Computed values

| Formula | Space group | System | Functional | Largest atomic shift in the host crystal [Å] |
|---|---|---|---|---|
| MgZnO2 | P-6m2 | neutral F interstitial, 32-atom cell | DFT (PBEsol) | 0.154 |